Calculated properties

According to r²SCAN, a Zn atom (bonded to 4 O; 3.28 Å from the defect) at an O vacancy with one H 3.9 Å away (charge -1; as H on metal; the missing O was bonded to 3 Ga; the metals nearest to the vacant site are Ga at 1.3 Å, Ga at 1.5 Å, Zn at 1.8 Å, Zn at 3.2 Å and Zn at 3.3 Å) in non-crystalline Ga-Zn oxide of metal composition Ga:Zn = 1:1 (remark: such values missed their lab check; a learned potential made the glass; metals trap two of the electrons) has a C_Q (e²qQ/h) of ⁶⁷Zn of 24.7 MHz and a quadrupole asymmetry parameter η of 0.08.
According to DD-PBE0 on HSE06 geometries, a complex of a Mg-on-Al substitution and an Al-site vacancy (Mg_Al–V_Al) in 2H-AlN (charge -1, spin 3/2, about Cs symmetry, nucleus: Al with 4 N at 1.83 to 1.90 Å, 1.83 Å from the atom with the most spin, mean of 2 alike) has a ²⁷Al quadrupolar coupling constant of -4.36 MHz and a spin density integrated over the atom's Voronoi cell of 0.004 electrons.
At the r²SCAN on r²SCAN+rVV10 geometries level, intact adsorbed pyridine on bare GaN (10-10) substrate (θ = 1.01 nm⁻²) shows an adsorbate-induced vacuum level shift relative to the adsorbate-free surface of -1.63 eV.
According to RPBE//rev-vdW-DF2, the dissociation of adsorbed SiF4 into adsorbed SiF3 and F on the Cl-covered, Si-terminated TaSi2(10-12) surface (3.9 Cl nm⁻²) (surface cell area 1.53 nm²) has an activation energy from the adsorbed reactant of 0.91 eV, an activation energy of the reverse reaction from the separately adsorbed products of 0.88 eV, an apparent activation energy relative to the gas-phase reactant of 1.00 eV and a change in apparent activation energy relative to the clean surface, both measured from the gas phase of -0.06 eV.
At the r²SCAN level, a Zn atom (bonded to 3 O; to 4 O without the defect; 2.74 Å from the defect) at an O vacancy (charge +2; the missing O was bonded to 1 Ga and 3 Zn; nearest metals Zn at 2.5 Å, Zn at 2.7 Å, Zn at 2.8 Å, Zn at 2.9 Å and Ga at 3.0 Å) in non-crystalline Ga-Zn oxide of metal composition Ga:Zn = 1:2 (remark: not checked against measurements; a learned potential made the glass; includes a lasting rearrangement of the glass; without the cell's charged background, about 0.2 eV higher per unit of positive charge; with the core hole its sign may differ) shows an initial-state Zn 1s binding energy relative to the average for zinc in the defect-free film of 0.82 eV and an initial-state Zn 1s core-level binding energy shift relative to the same atom in the defect-free structure of 0.52 eV.
At the transition-state theory on r²SCAN+rVV10 level, the reaction TiCl4 → TiCl3* + Cl* (dissociative adsorption) on clean Ag(111) (1.15 nm² surface cell) (remark: this method missed its lab check on barriers; a structure isn't fully relaxed) shows a base-10 logarithm of the rate constant (s⁻¹) at 100 °C, with the adsorbed state as the initial state of 6.6, a base-10 logarithm of the rate constant (s⁻¹) at 200 °C, with the adsorbed state as the initial state of 7.8, a base-10 logarithm of the rate constant (s⁻¹) at 300 °C, with the adsorbed state as the initial state of 8.5 and a base-10 logarithm of the rate constant (s⁻¹) at 400 °C, with the adsorbed state as the initial state of 9.0.
According to rev-vdW-DF2, the reaction CH3* → CH2* + H* on Si-terminated CoSi2(111) precovered with 5.4 CH3 per nm² (surface cell area 1.12 nm²) (remark: not checked against measurements; the surface itself rearranges; the layer rearranges into a lower form than its reference) has a ΔE_r (each adsorbed species calculated separately) of 0.52 eV.
According to transition-state theory on rev-vdW-DF2//r²SCAN+rVV10, the reaction O-H* + Cu(hfac)(vtms) → O-Cu(vtms)* + Hhfac (first ligand exchange; vtms = vinyltrimethylsilane) on hydroxylated monoclinic HfO2(-111) with 2.3 terminal and 2.3 bridging OH/nm² (1.31 nm² surface cell) (remark: r2SCAN+rVV10 missed its lab check on barriers; a higher saddle may lie on the way; a lower path may exist; other bonds change too; the products lie above the transition state) has a base-10 logarithm of the rate constant (s⁻¹) at 100 °C, with the adsorbed state as the initial state of -10.0, a base-10 logarithm of the rate constant (s⁻¹) at 200 °C, with the adsorbed state as the initial state of -5.0, a base-10 logarithm of the rate constant (s⁻¹) at 300 °C, with the adsorbed state as the initial state of -1.8 and a base-10 logarithm of the rate constant (s⁻¹) at 400 °C, with the adsorbed state as the initial state of 0.5.
At the PBEsol on HSE06 geometries level, a complex of antisite Ga on the As sublattice and a Zn-on-Ga substitution (Ga_As–Zn_Ga) in ZB GaAs (charge 0, spin 1/2, about Cs symmetry, nucleus: Ga with 4 As at 2.45 to 2.46 Å, 6.16 Å from the atom with the most spin, mean of 2 alike) (remark: probably depends on the cell's size; the isotropic part lacks core polarization) shows a ⁶⁹Ga isotropic hyperfine coupling of 14.4 MHz and a dipolar hyperfine coupling T(⁶⁹Ga) (A∥ = A_iso + 2T) of 5.12 MHz.
At the r²SCAN level, a complex of a Mg-on-B substitution and a Mg-on-B substitution (Mg_B–Mg_B) in h-BN (expt. lattice, Q = 0) (remark: such values missed their lab check, which had only other elements) shows an initial-state B 1s core-level shift ΔE_B with respect to the perfect crystal for the atom at 2.3 Å from the defect centre of -1.51 eV, an initial-state B 1s core-level shift ΔE_B with respect to the perfect crystal for the atom at 2.4 Å from the defect centre of -0.41 eV, an initial-state B 1s core-level shift ΔE_B with respect to the perfect crystal for the atom at 3.2 Å from the defect centre of -0.71 eV, an initial-state B 1s core-level shift ΔE_B with respect to the perfect crystal for the atom at 3.4 Å from the defect centre of -1.08 eV, an initial-state B 1s core-level shift ΔE_B with respect to the perfect crystal for the atom at 3.5 Å from the defect centre of -0.65 eV and an initial-state B 1s core-level shift ΔE_B with respect to the perfect crystal for the atom at 3.6 Å from the defect centre of 0.74 eV.
According to PBEsol on HSE06 geometries, an In dangling bond (backed by two As and one O) with Si in place of the In (charge +1; spin moment 1 μB; 0.1 Å into the InAs from the interface; nearest its centre are Si at 0.0 Å, O at 1.7 Å and O at 1.7 Å) in a stack of HfO2 on InAs(001) with In termination (remark: atoms' shifts narrowly missed their lab check; one small model of the interface) has a defect-induced In 3d core-level binding-energy shift without final-state effects, for an individual atom 4.1 Å from the defect centre of 0.53 eV and a mean initial-state O 1s core-level shift (CLS) in binding energy due to the defect for 3 atoms at 4.2 Å from its centre of 0.15 eV.
At the HSE06 (partly with r²SCAN force constants) + T-matrix and Boltzmann transport level, a Gd-on-Ga substitution (Gd_Ga) in ZnInGaO4 (No. 160) (ordered supercell, charge state 0, isotropic average) (remark: the same calculation in r2SCAN missed its lab check; the real, disordered material conducts heat much less well) shows a n_defect for a 10% reduction in κ_L at 300 K of 3.5e+19 per cm³ and a n_defect for a 50% reduction in κ_L at 300 K of 9.5e+20 per cm³.